Simulation summary

compound, symmetry, system, functional, density of states within about 0.2 eV of the Fermi level [states/eV per atom]
K2TiMoO6, P4/mmm, at 15 GPa, DFT (PBEsol), 0.087
TiTaSi4, Amm2, +0.75% biaxial strain in the (001) plane, DFT (PBE), 0.434